Simulation summary

We ran v2-sregTM on In2RhY (Cmcm, no. 63) (+1.6% biaxial strain in the (100) plane, other dimensions held) and found that its density of electronic states g(E) within roughly 0.2 eV on either side of the Fermi level is 0.575 states/eV per atom.

We ran optB88-vdW on InAl3P2Sb2 (R3m) (+1.5% biaxial strain in the (0001) plane) and found that its average volume per atom is 27.7 Å3/atom.

We ran HSE06 on AsO6SbSc2 (R3m, no. 160) (+0.8% biaxial strain in the (10-10) plane) and found that its calculated min. direct gap is 5.248 eV, its elastic strain energy is 0.763 meV atom⁻¹ and its direction-averaged in-plane stress σ_ip (positive for tension) is 1.037 GPa.

We ran PET-OMAD-S+D3(BJ) (machine-learned potential) on Al2As3B (I-4m2, no. 119) (+0.75% biaxial strain in the (001) plane) and found that its average κ_L at 300 K is 37.98 W/(m·K), its phonon thermal conductivity perpendicular to the c-axis at 300 K is 44.72 W/(m·K) and its orientation-averaged phonon thermal conductivity at 300 K for isotopically pure material is 38.35 W/(m·K).

We ran MS-B86bl on AlBN2 (Cm, no. 8) and found that its calculated energy band gap is 3.29 eV.

We ran PBEsol on Be2CdS5Zn2 (R3m, no. 160) (at 12 GPa) and found that its lowest q = 0 optical phonon frequency ν_opt (minus sign if imaginary) is 29.83 1/cm, its ⟨ε_∞⟩ is 6.115, its isotropically averaged refractive index n(λ → ∞) is 2.473 and its birefringence n_∥ − n_⊥ relative to the optic axis is 0.113.

When ordered Mg0.5Zn0.5S0.75Te0.25 (Amm2, no. 38) is calculated with PBE0+SOC (remark: without LO-TO splitting), the top zone-centre optical mode is 382 1/cm.

We ran HSE06 on Zn2Cd4Te5Se (Cm) and found that its calculated energy band gap is 1.54 eV.

We ran LDA+SOC on 3R-molybdenum(IV) sulfide (+1% uniaxial strain along [1-100]) and found that its elastic strain energy is 1.155 meV atom⁻¹ and its axial stress under uniaxial loading (tensile positive) is 2.179 GPa.

When HgS3Zn2 (R3m, no. 160) is calculated with HSE06, the calculated min. direct gap is 1.852 eV.

We ran PBEsol on Ge3Te (P4/mmm, no. 123) (remark: doubtful) and found that its density of electronic states g(E) within roughly 0.2 eV on either side of the Fermi level is 0.465 states/eV per atom and its average v_F is 8.207 10⁵ m/s.

We ran ωB97X on Cu2ZnSiS4 (Pc) and found that its calculated energy band gap is 7.88 eV. When Cu2ZnSiS4 (β) is measured, the optical gap is 3.2 eV (powder, approximate, absorption edge of α/β mixture, diffuse reflectance).